DFT results

Compound; System; Theory; Remark; Energy referenced to the polar Pca21 structure [meV per formula unit]
Hf0.5Zr0.5O2:Gd,Sc (P21/c monoclinic), Gd on 6.25% and Sc on 6.25% of cation sites, compensating vacancies on 3.12% of O sites; stress-free, Hf14Zr14Gd2Sc2O62 SQS supercell, one configuration; r2SCAN+rVV10; "not checked against measurements; the polar phase is strongly distorted"; -14.6
Yb-doped tetragonal (P42/nmc) HfO2 with Yb on 18.8% of cation sites and compensating vacancies on 4.69% of O sites; stress-free, Hf26Yb6O61 SQS supercell, one configuration; r²SCAN; "the same calculation in r2SCAN+rVV10 missed its lab check; the polar phase is strongly distorted; a more distorted form of the stress-free polar phase is lower; the tetragonal cell is distorted, and is tetragonal only on average; nearer to cubic than to tetragonal"; -33.9
non-polar orthorhombic (Pbcn) HfO2 with Zr on 25% of the cation sites; stress-free, one quasi-random Hf24Zr8O64 cell; r2SCAN+rVV10; not checked against measurements; 77.5
tetragonal (P42/nmc) HfO2 with Y on 18.8% of the cation sites and compensating vacancies on 4.69% of the O sites; stress-free, one quasi-random Hf26Y6O61 cell; HSE06 on r2SCAN+rVV10 geometries; "the same calculation in r2SCAN+rVV10 missed its lab check; the polar phase is strongly distorted; the tetragonal cell is distorted, and is tetragonal only on average; nearer to cubic than to tetragonal"; -47.9
Hf0.5Zr0.5O2 in the tetragonal P42/nmc phase with 9.38% anion-site N substitution and compensating vacancies on 4.69% of the O sites; stress-free, Hf16Zr16O55N6 SQS supercell, one configuration; LDA; "the same calculation in r2SCAN+rVV10 missed its lab check; a more distorted form of the stress-free polar phase is lower"; -61.8
antipolar Pbca phase of HfO2 with Mg substituted on 3.12% of the cation sites and 1.56% of the O sites vacant for charge compensation; stress-free, Hf31MgO63 SQS supercell, one configuration; HSE06 on r2SCAN+rVV10 geometries; not checked against measurements; -10.4
tetragonal ZrO2 in P42/nmc with Al at 6.25% and Ce at 3.12% of the cation sites and O vacancies at 1.56% of the O sites for charge neutrality; stress-free, Zr29Al2CeO63 SQS supercell, one configuration; r²SCAN; the same calculation in r2SCAN+rVV10 missed its lab check; -29.8
antipolar orthorhombic (Pbca) ZrO2 with Ga on 3.12% of the cation sites, Sc on 3.12% of the cation sites and compensating vacancies on 1.56% of the O sites; stress-free, one quasi-random Zr30GaScO63 cell; r²SCAN; not checked against measurements; -3.6
antipolar Pbca phase of ZrO2 with 3.12% cation-site Sc and 1.56% anion-site F substitution; stress-free, Zr31ScO63F SQS supercell, one configuration; HSE06 on r2SCAN+rVV10 geometries; not checked against measurements; -6.5
Pbcn-phase HfO2 with Al substituting 12.5% of the cations, compensated by O vacancies at 3.12% of O sites; stress-free, Hf28Al4O62 SQS supercell, one configuration; PBEsol; "not checked against measurements; a more distorted form of the stress-free polar phase is lower"; 17.0
Ca/Mo co-doped orthorhombic Pbcn HfO2 with 6.25% Ca and 6.25% Mo on the cation sites; stress-free, Hf28Ca2Mo2O64 SQS supercell, one configuration; PBEsol; not checked against measurements; 45.7
antipolar orthorhombic (Pbca) HfO2 with Zr on 50% of the cation sites; stress-free, one quasi-random Hf16Zr16O64 cell; LDA; not checked against measurements; -15.9
antipolar orthorhombic (Pbca) Hf0.5Zr0.5O2 with Ga on 6.25% of the cation sites and compensating vacancies on 1.56% of the O sites; stress-free, one quasi-random Hf15Zr15Ga2O63 cell; LDA; not checked against measurements; -3.8
orthorhombic antipolar Hf0.5Zr0.5O2 (space group No. 61, Pbca) containing gadolinium on 3.12% and tantalum on 3.12% of its cation sites; stress-free, Hf15Zr15GdTaO64 SQS supercell, one configuration; r2SCAN+rVV10; not checked against measurements; -17.3
Pbca ZrO2 with 6.25% Mo on the cation sublattice and 3.12% of the cation sites left vacant for charge compensation; stress-free, Zr29Mo2O64 SQS supercell, one configuration; r²SCAN; not checked against measurements; 0.3
monoclinic (P21/c) HfO2 with Al on 12.5% of the cation sites, Ce on 6.25% of the cation sites and compensating vacancies on 3.12% of the O sites; stress-free, one quasi-random Hf26Al4Ce2O62 cell; HSE06 on r2SCAN+rVV10 geometries; not checked against measurements; -68.4
antipolar Pbca phase of ZrO2 with Fe substituted on 18.8% of the cation sites and 4.69% of the O sites vacant for charge compensation; stress-free, Zr26Fe6O61 SQS supercell, one configuration; r2SCAN+rVV10; not checked against measurements; -11.3
HfO2 (Pbcn, SG 60) with tin at 18.8% of cation sites; stress-free, Hf26Sn6O64 SQS supercell, one configuration; HSE06 on r2SCAN+rVV10 geometries; not checked against measurements; -73.8
Hf0.5Zr0.5O2, tetragonal, S.G. P42/nmc, 12.5% of cation sites occupied by Te; stress-free, Hf14Zr14Te4O64 SQS supercell, one configuration; LDA; "the same calculation in r2SCAN+rVV10 missed its lab check; the tetragonal cell is distorted, and is tetragonal only on average"; 52.2
Sb-doped tetragonal (P42/nmc) ZrO2 with Sb on 12.5% of cation sites and compensating vacancies on 3.12% of O sites; stress-free, Zr28Sb4O62 SQS supercell, one configuration; r2SCAN+rVV10; "this method missed its lab check; the tetragonal cell is distorted, and is tetragonal only on average"; -26.9
P42/nmc tetragonal ZrO2:(Ga,F), Ga on 3.12% of cation sites, F on 1.56% of anion sites; stress-free, Zr31GaO63F SQS supercell, one configuration; HSE06 on r2SCAN+rVV10 geometries; the same calculation in r2SCAN+rVV10 missed its lab check; 21.5
non-polar orthorhombic (Pbcn) HfO2 with Al on 12.5% of the cation sites and compensating vacancies on 3.12% of the O sites, with the dopants filling adjacent cation planes in turn, normal to the polar phase's c axis; Hf28Al4O62 periodic cell, no epitaxial constraint, relaxed lattice; r2SCAN+rVV10; not checked against measurements; 44.3
antipolar orthorhombic (Pbca) ZrO2 with La on 6.25% of the cation sites, Al on 6.25% of the cation sites and compensating vacancies on 3.12% of the O sites; stress-free, one quasi-random Zr28La2Al2O62 cell; HSE06 on r2SCAN+rVV10 geometries; "not checked against measurements; the polar phase is strongly distorted"; 4.5
monoclinic HfO2, space group P21/c, with La on 12.5% and Mo on 6.25% of cation sites; stress-free, Hf26La4Mo2O64 SQS supercell, one configuration; PBEsol; "not checked against measurements; the monoclinic phase is strongly distorted"; -29.1